DFT results

Ni4ScSb [F-43m, No. 216] was studied in DFT (r2SCAN), where its absorption of a small sphere in water (400 to 700 nm) equals 10 μm²/μm³ and its absorption of a small sphere in water (700 to 1350 nm) equals 2.9 μm²/μm³.
Within DFT (r2SCAN), WMoNiRu [Pmmm] is found to have an absorption of a small sphere in water (400 to 700 nm) of 7.8 μm²/μm³ and an absorption of a small sphere in water (700 to 1350 nm) of 3.2 μm²/μm³.
PdRh2Hf3 [P4/mmm, No. 123] was studied in DFT (r2SCAN), where its absorption of a small sphere in water (400 to 700 nm) equals 26 μm²/μm³ and its absorption of a small sphere in water (700 to 1350 nm) equals 5.1 μm²/μm³.
Within DFT (r2SCAN), Sr3Cu8Zn3 [Immm] is found to have an absorption of a small sphere in water (400 to 700 nm) of 29 μm²/μm³ and an absorption of a small sphere in water (700 to 1350 nm) of 3.9 μm²/μm³.
Within DFT (r2SCAN), Co2NbHf2 [Immm, No. 71] is found to have an absorption of a small sphere in water (400 to 700 nm) of 12 μm²/μm³ and an absorption of a small sphere in water (700 to 1350 nm) of 3.6 μm²/μm³.
Within DFT (r2SCAN), Al2CoFe [Pmma, No. 51] is found to have an absorption of a small sphere in water (400 to 700 nm) of 19 μm²/μm³ and an absorption of a small sphere in water (700 to 1350 nm) of 6.3 μm²/μm³.
PdIrTi2 [Fm-3m, No. 225] was studied in DFT (r2SCAN), where its absorption of a small sphere in water (400 to 700 nm) equals 14 μm²/μm³ and its absorption of a small sphere in water (700 to 1350 nm) equals 7.2 μm²/μm³.
CrSi [P213, No. 198] was studied in DFT (r2SCAN), where its absorption of a small sphere in water (400 to 700 nm) equals 11 μm²/μm³ and its absorption of a small sphere in water (700 to 1350 nm) equals 4.4 μm²/μm³.
Within DFT (r2SCAN), Zn2RuSc3 [P4/mmm, No. 123] is found to have an absorption of a small sphere in water (400 to 700 nm) of 16 μm²/μm³ and an absorption of a small sphere in water (700 to 1350 nm) of 8.2 μm²/μm³.
Pd3PtSb [C2/m] was studied in DFT (r2SCAN), where its absorption of a small sphere in water (400 to 700 nm) equals 19 μm²/μm³ and its absorption of a small sphere in water (700 to 1350 nm) equals 4.7 μm²/μm³.
Within DFT (r2SCAN), PtCoBa2N [P4/mmm, No. 123] is found to have an absorption of a small sphere in water (400 to 700 nm) of 15 μm²/μm³ and an absorption of a small sphere in water (700 to 1350 nm) of 4.5 μm²/μm³.
Within DFT (r2SCAN), Sn12Ni4Y [Im-3, No. 204] is found to have an absorption of a small sphere in water (400 to 700 nm) of 10 μm²/μm³ and an absorption of a small sphere in water (700 to 1350 nm) of 3.1 μm²/μm³.
Within DFT (r2SCAN), Rh5Zr2Sc [Pbam, No. 55] is found to have an absorption of a small sphere in water (400 to 700 nm) of 11 μm²/μm³ and an absorption of a small sphere in water (700 to 1350 nm) of 4.3 μm²/μm³.
Within DFT (r2SCAN), Al4NiSc [Pmma, No. 51] is found to have an absorption of a small sphere in water (400 to 700 nm) of 11 μm²/μm³ and an absorption of a small sphere in water (700 to 1350 nm) of 3.1 μm²/μm³.
Within DFT (r2SCAN), Y3C2Sb [P63/mmc] is found to have an absorption of a small sphere in water (400 to 700 nm) of 21 μm²/μm³ and an absorption of a small sphere in water (700 to 1350 nm) of 8.5 μm²/μm³.
Al3Mg9La [C2/m, No. 12] was studied in DFT (r2SCAN), where its absorption of a small sphere in water (400 to 700 nm) equals 10 μm²/μm³ and its absorption of a small sphere in water (700 to 1350 nm) equals 2.5 μm²/μm³.
GaLa [Pm-3m, No. 221] was studied in DFT (r2SCAN), where its absorption of a small sphere in water (400 to 700 nm) equals 16 μm²/μm³ and its absorption of a small sphere in water (700 to 1350 nm) equals 3.2 μm²/μm³.
Pd8SbTe2 [C2/m, No. 12] was studied in DFT (r2SCAN), where its absorption of a small sphere in water (400 to 700 nm) equals 19 μm²/μm³ and its absorption of a small sphere in water (700 to 1350 nm) equals 5.4 μm²/μm³.
Within DFT (r2SCAN), Zn2Na4GeSi [Amm2, No. 38] is found to have an absorption of a small sphere in water (400 to 700 nm) of 11 μm²/μm³ and an absorption of a small sphere in water (700 to 1350 nm) of 1.5 μm²/μm³.
Within r2SCAN+rVV10, La4PtSe2S [P2/m] is found to have an absorption of a small sphere in water (400 to 700 nm) of 16 μm²/μm³ and an absorption of a small sphere in water (700 to 1350 nm) of 14 μm²/μm³.
Within DFT (r2SCAN), AlCoFe4 [P4/mmm, No. 123] is found to have an absorption of a small sphere in water (400 to 700 nm) of 15 μm²/μm³ and an absorption of a small sphere in water (700 to 1350 nm) of 5.4 μm²/μm³.
Within DFT (r2SCAN), Y3Mg3PdAu2 [P-62m] is found to have an absorption of a small sphere in water (400 to 700 nm) of 27 μm²/μm³ and an absorption of a small sphere in water (700 to 1350 nm) of 6.3 μm²/μm³.
ZrHf5N6 [C2/m, No. 12] was studied in DFT (r2SCAN), where its absorption of a small sphere in water (400 to 700 nm) equals 67 μm²/μm³ and its absorption of a small sphere in water (700 to 1350 nm) equals 0.55 μm²/μm³.
Within DFT (r2SCAN), SnAg2Ca8 [C2/m, No. 12] is found to have an absorption of a small sphere in water (400 to 700 nm) of 39 μm²/μm³ and an absorption of a small sphere in water (700 to 1350 nm) of 6.2 μm²/μm³.